Within mTASK, Ag<sub>7</sub>PbP<sub>3</sub>S<sub>12</sub> (P2<sub>1</sub>/c, #14) (on the r2SCAN structure) is found to have a theoretical minimum direct band gap of 2.88 eV. Within LC-ωPBE, RbAg<sub>2</sub>SbS<sub>4</sub> (P3<sub>2</sub>21, #154) (on the r2SCAN+rVV10 structure) is found to have a theoretical minimum direct band gap of 6.75 eV. α-aluminum oxide (R-3c, #167) (on the r2SCAN structure) was studied in G0W0@r2SCAN, where its theoretical minimum direct band gap equals 9.64 eV. Experiment gives Al2O3 (R-3c) a band gap of 8.7 eV (α, single crystal). alpha-calcium tetraborate was studied in HSEsol, where its theoretical minimum direct band gap equals 7.54 eV.